DFT results

At the r²SCAN with semicore states level, an O atom (bonded to 3 In and 1 Ga at 2.08 to 2.25 Å) in non-crystalline In-Ga oxide of metal composition In:Ga = 2:1 (quenched structure 3, no defects) (remark: such values missed their lab check; a learned potential made the glass) shows a NQCC C_Q for ¹⁷O of 1.54 MHz.
According to LAK on r²SCAN geometries, a Zn atom (bonded to 4 O; 3.90 Å from the defect) at an O vacancy holding two H (charge +2; as one H on metal and a hydroxyl; the missing O was bonded to 4 Zn; nearest metals Zn at 1.9 Å, Zn at 1.9 Å, Zn at 2.3 Å, Zn at 2.9 Å and Zn at 3.1 Å) in non-crystalline Ga-Zn oxide of metal composition Ga:Zn = 1:5 (remark: such values missed their lab check; a learned potential made the glass) has a ⁶⁷Zn quadrupole coupling constant (C_Q) of -42.6 MHz.